Within r2SCAN shifted to the HSE06 gap, Ba2La2Si4O13 [No. 2] is found to have an onset of direct absorption at 1 per μm of 7.02 eV, a calculated onset above band gap of 0.12 eV, an onset of direct absorption at 10 per μm of 7.28 eV, a direct absorption at 589 nm of 0.00 per μm and an efficiency of an ideal solar cell 0.5 μm thick by direct absorption of 0.0 %.
Within r2SCAN+rVV10, Cs2KYAs2 [No. 72] is found to have a distance to the next valence band of 0.14 eV.
YIn5 [Cmmm] was studied in r2SCAN meta-GGA, where its nearest neighbours (In–In) equals 3.21 Å and its nearest neighbours (Y–In) equals 3.30 Å.
Within r2SCAN meta-GGA, CsRbZnSn [No. 11] is found to have an electron mass (at 6° from a) of 0.69 m_e, an electron mass (along b) of 0.92 m_e and an electron mass (at 6° from the normal to the ab plane) of 2.1 m_e.
Within r2SCAN meta-GGA, V2Ni6Ir [No. 12] is found to have an interband ε2 (3 eV) of 20 and an interband ε2 (5 eV) of 6.2.
Within r2SCAN meta-GGA, RbSrCuF6 [No. 74] is found to have a volume of 16 Å³ per atom.
Within r2SCAN meta-GGA, Mo4Fe2C [No. 227] is found to have a log moment slope with log volume of 1.55 and a hydrostatic bulk modulus of 258 GPa.
RhPdAl4 [C2/m] was studied in r2SCAN meta-GGA, where its resistivity times mean free path along worst axis equals 35.7 ×10⁻¹⁶ Ω m².
Within r2SCAN+rVV10, Ag2TeSe [P1] is found to have a states at Fermi level with spin-orbit coupling of 0.53 per eV per atom.
Within r2SCAN meta-GGA, CaYNi4In2 [No. 25] is found to have a resistivity times mean free path along worst axis of 17.3 ×10⁻¹⁶ Ω m².
Within r2SCAN meta-GGA, LaPt2Al [Pnma] is found to have a states at the Fermi level of 0.57 per eV per atom.
Within r2SCAN meta-GGA, Mg2Ag6Ga [P42/mnm] is found to have a states at the Fermi level of 0.23 per eV per atom.
Within r2SCAN meta-GGA, Ti2Ni2In [No. 127] is found to have an elastic constant (C11) of 241 GPa, an elastic constant (C12) of 120 GPa, an elastic constant (C13) of 101 GPa, an elastic constant (C33) of 234 GPa, an elastic constant (C44) of 77.6 GPa and an elastic constant (C66) of 80.2 GPa.
Ag5GaCl8 [No. 82] was studied in r2SCAN+rVV10, where its energy above hull equals 100 meV/atom, its cohesive energy equals 2.89 eV/atom and its density equals 3.93 g/cm³.
The 193Ir Mössbauer parameters of Mn2RhIr6 [No. 12] was studied in r2SCAN meta-GGA, where its mean isomer shift against Ir metal equals 0.42 mm/s.
Within r2SCAN+rVV10, CsUSe3 [Pm-3m] is found to have a mean Bader charge (Cs) of 0.81 e, a mean Bader charge (U) of 2.00 e and a mean Bader charge (Se) of -0.93 e.